Simulation summary

With PBEsol, we obtain for ordered Hf$_{0.25}$Zr$_{0.75}$S$_{2}$ [P$\bar{4}$m2, no. 115] (pressure: 3 GPa) a relative change in volume ΔV/V$_{0}$ of -2.739 %. With TASK, we obtain for wurtzite GaP [P6$_{3}$mc, no. 186] (+1.5% strain along [1$\bar{1}$00], no Poisson relaxation) a hole eff. mass (directional harmonic avg.) of 0.326 mₑ. When unstrained GaP (phase not stated) is measured, the hole mass is 0.6 m_e (4 K). Calculations on ordered W$_{0.5}$Mo$_{0.5}$S$_{1.5}$Se$_{0.5}$ [Cm, no. 8] ((100) biaxial strain, ε = -3%) with LDA yield a hole eff. mass (directional harmonic avg.) of 0.950 mₑ. With PBEsol, we obtain for ordered Sc$_{0.4}$Ga$_{0.2}$Al$_{0.4}$N [R$\bar{3}$m, no. 166] a hole eff. mass (directional harmonic avg.) of 0.575 mₑ, an isotropic shear modulus μ (Hill approximation) of 161.5 GPa, a VRH Young's modulus of 392.9 GPa, an elastic modulus C$_{11}$ of 470.4 GPa and an elastic modulus C$_{12}$ of 127.2 GPa. Calculations on SnSi$_{5}$C$_{6}$ [P3m1, no. 156] with GLLB-SC yield a hole eff. mass (directional harmonic avg.) of 0.675 mₑ. Calculations on ordered PbHf$_{0.5}$Ti$_{0.5}$O$_{3}$ [R3m, no. 160] with WC (remark: doubtful: it includes the strain energy of another functional's geometry) yield an energy relative to the Imm2 phase of -0.24 meV/atom. Calculations on Cs$_{2}$ZrBr$_{3}$I$_{3}$ [R3m, no. 160] ((0001) biaxial strain, ε = +2%) with r2SCAN yield a perpendicular strain ε$_{⊥}$ along the (0001) normal of -1.101 %. With LDA, we obtain for SnWTe4 [P3m1] (remark: doubtful: it includes the strain energy of another functional's geometry) a heat of formation of 0.13 eV atom⁻¹.